Task: estimate the PBEsol result for BiSbTi4O11 (space group Cm).
Answer: average ε$_∞$ 6.842 and n$_∞$ (orientational average) 2.616